- short-circuited Co/wz-AlN/Co heterostructure with all layers (0001)-oriented, 8 cation planes thick, hcp Co strained to fit the film, abrupt single-domain model, planes counted from the interface that the polarization points away from: r2SCAN+rVV10 (remark: not checked against measurements; an electrode reconstructed) mean net Bader charge on the cations of cation layer 7 2.40 e, mean net Bader charge on the cations of cation layer 8 2.30 e
- LiNbO3-type TaLiO₃, C_O: DD-RSH-CAM nearest-neighbor C-O distance (charge state +4) 1.27 Å, C off-site displacement, q = +4 1.62 Å, nearest-neighbor C-Ta distance (charge state -2) 1.89 Å, C off-site displacement, q = -2 0.13 Å
- a-HfO₂ slab with 6.7 surface OH per nm², reaction MoCl5 → MoCl4* + Cl* at a full inhibitor layer of (dimethylamino)trimethylsilane (bound by SiMe3(NMe2) + H* → SiC3H9* + C2H7N; 2.5 per nm²), 10 Pa gas pressure, 1.19 nm² cell: transition-state theory on optB88-vdW//r2SCAN+rVV10 (remark: not checked against measurements; one patch of a glass that a learned potential made; the product can fall back, so it assumes a further step that takes 1 s; with estimated vibrations) log10 of net reaction events per site per second at 250 °C, disregarding competing reactions -15.5, log10 of net reaction events per site per second at 400 °C, disregarding competing reactions -15.2, log10 of net reaction events per site per second at 550 °C, disregarding competing reactions -14.9
- low-density amorphous InGaZnO₄ (4.75 g/cm³), Zn atom (bonded to 4 O and 1 H; to 5 O without the defect; 1.68 Å from the defect) at an O vacancy holding one H (charge +1; as H on metal; the missing O was bonded to 1 In, 1 Ga and 2 Zn; nearest metals Zn at 1.7 Å, Zn at 1.9 Å, Ga at 2.2 Å, In at 2.5 Å and Zn at 3.1 Å): HSE06 on r2SCAN geometries (remark: such values missed their lab check; a learned potential made the glass) ⁶⁷Zn quadrupole coupling C_Q (eQV_zz/h) 17.6 MHz
- clean W(110) surface, reaction HfCp2Me2 → Hf(C5H5)2Me* + Me* (HfCp2Me2 = bis(cyclopentadienyl)dimethylhafnium) at a full inhibitor layer of acetylacetone (enol) (bound by Hacac → C5H7O2* + ½ H2; 2.7 per nm²), less one molecule per cell,, 1.48 nm² supercell: rev-vdW-DF2//r2SCAN+rVV10 (remark: not checked against measurements) ΔE, separated reactants → adsorbed products -0.63 eV
- H⁻ loss from gaseous GaH₃(py) upon electron attachment to leave GaH₂(py), py: pyridine: r2SCAN-D4//ωB97X-D3(BJ) (remark: not checked against measurements) thermodynamic threshold (T = 0 K) 2.54 eV
- 4H-SiC [P6₃mc, #186], B_C-O_C complex, 4H polytype, charge 0, spin 1/2, on the hexagonal site of C and the quasi-cubic site of C, about Cs symmetry, nucleus: C with 4 Si at 1.87 to 1.89 Å, 4.62 Å from the atom with the most spin: r2SCAN on HSE06 geometries Voronoi spin population of the atom 0.018 electrons
- monoclinic ZrO₂, Rh_Zr, energetically preferred configuration in each charge state: DD-r2SCAN (remark: not checked against measurements) relaxation volume in charge state -3 with the Fermi level at the valence band maximum 7.9 Å³, defect relaxation volume in charge state -3 at E_F = E_CBM 7.0 Å³, ∂E^f/∂ε_biax, (001) plane, tensile ε > 0, q = -3, E_F = VBM -268 meV/%, dE_f/dε (uniaxial stress ∥ [100], tensile ε > 0, q = -3, E_F = E_VBM) -142 meV/%
- the reaction Ru(dmbd)(CO)3* → Ru(CH3C(CH)C(CH2)CH3)(CO)3* + H* on Ru(0001) precovered with 7.5 NH per nm², 1.59 nm² cell, dmbd: 2,3-dimethylbutadiene: rev-vdW-DF2 (remark: this method missed its lab check on clean surfaces' barriers) activation energy from the adsorbed reactant 1.07 eV, transition-state energy relative to the gas-phase reactant -1.88 eV
- one CO molecule on a defect-free, unsupported hexagonal SiO₂ bilayer membrane, at the saddle point for passage through the sheet: r2SCAN+rVV10 ω_max of the guest (harmonic, fixed sheet) 2201 cm-1, ω_harm of the guest (2nd highest mode, fixed sheet) 253 cm-1, 3rd highest harmonic vibrational frequency of the guest (sheet fixed) 250 cm-1, adsorbate harmonic frequency with the sheet frozen (4th highest mode) 188 cm-1, adsorbate harmonic frequency with the sheet frozen (5th highest mode) 185 cm-1, imaginary wavenumber of the unstable mode along the path with the membrane kept stationary 109 cm-1
- NbO(OH)₃(H₂O)₂ + C₂H₂O₄ = NbO(C₂O₄)(OH)(H₂O)₂ + 2 H₂O (aqueous), ligand, in any protonation state: oxalate: PBE0-D3(BJ)/SMD//B3LYP-D4 with 12 explicit outer waters (remark: not checked against measurements, and ωB97M-V/SMD's mean absolute error on binding constants is 1.8 log units) log10 equilibrium constant (25 °C) 9.5
- Hf₂Si₂O₅N₂ in non-crystalline form, reaction Si-N + NH3 → Si-NH2 + H-N of one molecule with one Si-N bond, mean value for 3 representative bonds: rev-vdW-DF2 on r2SCAN+rVV10 geometries (remark: barely checked against measurements; a learned potential made the glass; probably about 0.2 eV too low, to judge by coupled cluster on molecules; the search is unsure in glasses with a metal; at some sites the attacked bond doesn't fully break; at some sites a higher saddle may lie on the way; at some sites it includes the molecule's move from another atom, where it may react more easily) activation energy relative to the molecule's lowest-energy state next to the bond 2.96 eV
- Sn(NMe2)4 adsorbed on Si0.5Ge0.5(100)-(2×1), with one Cl on each dimer atom, associative (non-dissociative) adsorption at 0.82 nm⁻²: r2SCAN+rVV10 (remark: the gap nearly closes, so it's sensitive to the cell and method; one random arrangement of the alloy) Bader charge on the adsorbate (net, positive for electron loss) 0.06 e, change in vacuum level on adsorption -0.22 eV
- Si, Al_Si-Niᵢ complex, energetically preferred configuration in each charge state: hybrid DFT (HSE06) relaxation volume of the defect with charge 0 11.8 Å³, min. slope of formation energy vs. (001) biaxial tensile strain across orientational variants of the defect, charge 0 -105 meV/%, (dE_f/dε_∥)_max over orientations, (001) biaxial strain, tension positive, q = 0 -64 meV/%, strain derivative of the defect formation energy for uniaxial stress along [110] (tensile strain positive), charge state 0, minimum over defect orientations -57 meV/%, strain derivative of the defect formation energy for uniaxial stress along [110] (tensile strain positive), charge state 0, maximum over defect orientations -2 meV/%
- Rh single atom on a free-standing 1H-MoSe₂ monolayer with a single O-for-Se substitution in the top Se layer, deposited from above, final relaxed position: r2SCAN+rVV10 Bader partial charge of rhodium 0.25 e, Hirshfeld-partitioned spin magnetization on Rh 0.89 Bohr magnetons, net magnetic moment (spin) 1 Bohr magnetons, shortest Rh-O distance 2.19 Å, shortest Rh-Se distance 2.39 Å, shortest Rh-Mo distance 2.66 Å
- gas-phase ligand exchange Si(CH3)3(N(CH3)2) + BH3 → SiH(CH3)3 + BH2N(CH3)2: PW6B95-D3(BJ)//ωB97X-D3(BJ) (remark: not checked against measurements) enthalpy of reaction at 298 K -118.3 kJ/mol